HSE06-D3(BJ)//r2SCAN+rVV10 with a ωB97M-V cluster correction run on H-terminated Ge(111) (one H per surface Ge atom), etch step (*Ge)2GeCl2 + HCl(g) → (*Ge)GeCl3 + *GeH (HCl breaking the Ge-Ge back bond; once the site has reacted with 1 HCl), 1.25 nm² slab model (remark: r2SCAN+rVV10 missed its lab check on barriers) finished: activation barrier (from the adsorbed state) = 2.22 eV, transition-state energy (relative to the separated reactants) = 1.97 eV, reverse barrier = 1.97 eV
r2SCAN+rVV10 run on Si0.5Ge0.5(100)-(2×1), with one H on each dimer atom, etch step F2(g) → F (on a further Si) + F (on the site's own Ge), with the surface's Si-Ge and Ge-Si parted, and Si-Ge formed (the first reaction of F2 near the Ge-Ge back bond of (*Ge)(*Si)(*SiH)GeH), at a site with one Ge that starts bonded to H at 1.54, Si at 2.40, Si at 2.46 and Ge at 2.44 Å, 1.22 nm² cell (remark: this method missed its lab check on barriers; another bond may react more easily; no saddle was found; one random arrangement of the alloy) finished: activation barrier (from the start of the path) = 0.00 eV
r2SCAN+rVV10 run on bare monoclinic WO3(001), etch step SF4(g) → F (on 1 W) + SF3 (on 1 O) (SF4 breaking its S-F bond), 1.08 nm² cell (remark: not checked against measurements; a higher saddle may lie on the way) finished: activation barrier (from the adsorbed state) = 1.31 eV, transition-state energy (relative to the separated reactants) = 0.29 eV, reverse barrier = 0.70 eV, overall barrier (largest rise from any state to a later one) = 1.31 eV
ωB97M-V//r2SCAN+rVV10 run on bare bixbyite Sc2O3(111), ligand transfer O* + Hacac → O-H* + acac*, which hands acac to a top Sc atom (originally bonded to 5 O), 1.67 nm² cell (remark: not checked against measurements; a lower path may exist) finished: activation barrier (from the adsorbed state) = 0.20 eV, transition-state energy (relative to the separated reactants) = -1.49 eV, reverse barrier = 0.92 eV, overall barrier (largest rise from any state to a later one) = 0.20 eV
r2SCAN+rVV10 run on InP(110) (clean surface), reaction Ga(CH3)3(g) → Ga(CH3)2* + CH3* (dissociative adsorption; Ga(CH3)2 goes to the P atom and CH3 to the In atom) at two top atoms that face each other across a trough (bare In and bare P), lateral cell size 1.47 nm² (remark: this method missed its lab check on barriers) finished: activation barrier (from the adsorbed state) = 0.08 eV, transition-state energy (relative to the separated reactants) = -1.16 eV, reverse barrier = 0.02 eV, overall barrier (largest rise from any state to a later one) = 0.08 eV
ωB97M-V//r2SCAN+rVV10 run on clean (110) face of GaAs, reaction PH3(g) → PH2* + H* (dissociative adsorption; PH2 goes to the Ga atom and H to the N atom) at two bonded surface atoms (bare Ga and bare N), lateral cell area of 1.35 nm² (remark: r2SCAN+rVV10 missed its lab check on barriers) finished: activation barrier (from the adsorbed state) = 1.17 eV, transition-state energy (relative to the separated reactants) = 0.38 eV, reverse barrier = 2.06 eV
HSE06-D3(BJ)//r2SCAN+rVV10 with a CCSD(T) cluster correction run on (101) α-cristobalite SiO2 bearing 4.9 NH2 groups per nm², etch step (*O)SiF3 + H2O(g) → *OH + SiF3(OH)(g) (H2O breaking the last Si-O back bond; once the site has reacted with 2 HF), 1.63 nm² slab model (remark: r2SCAN+rVV10 missed its lab check on barriers; the surface is metastable, as it has a lower form) finished: activation barrier (from the adsorbed state) = 1.41 eV, transition-state energy (relative to the separated reactants) = 0.95 eV, reverse barrier (from the adsorbed products) = 1.18 eV, overall barrier (largest rise from any state to a later one, desorption included) = 1.41 eV
RPBE//r2SCAN+rVV10 run on (0001) face of β-Si3N4 bearing 6.0 NH2 and 6.0 NH per 100 Å², reaction N-SiH2(SiH3)* + NH3 → N-SiH2(NH2)* + SiH4 (co-reactant's ligand exchange; following N-H* + Si3H8 → N-SiH2(SiH3)* + SiH4; the grafted Si is bonded to one NH of the surface), lateral cell size 1.50 nm² (remark: r2SCAN+rVV10 missed its lab check on barriers) finished: activation barrier (from the adsorbed state) = 1.26 eV, transition-state energy (relative to the separated reactants) = 1.40 eV, reverse barrier (from the adsorbed products) = 1.55 eV, overall barrier (largest rise from any state to a later one, desorption included) = 1.40 eV